Simulation summary

crystal, case, theory, remark, vertical level above valence band of amorphous InGa3Zn2O8 (charge +2 to +1) [eV], relaxation energy after the vertical transition (charge +2 to +1) [eV], mass-weighted displacement ΔQ between the charge states (+2/+1) [amu^½ Å]
interstitial O near the interface of amorphous HfO2 on amorphous InGa3Zn2O8, "0.7 Å into the amorphous HfO2 from interface 1, bonded to 1 O at charge +2, bonded to 2 Hf + 2 Zn at charge -2", HSE06, one site in one model; not converged with the cell's size; its depth differs with its charge; this method missed its lab check; includes rebonding, 3.66, 2.31, 12.0